When LiSr$_{2}$ReN$_{4}$ (space group P2$_{1}$/m) is calculated with r²SCAN+rVV10, the ρ$_{calc}$ is 6.00 g/cm³, the energy relative to the most stable decomposition products is -163 meV per atom and the cohesive energy is 5.15 eV atom⁻¹.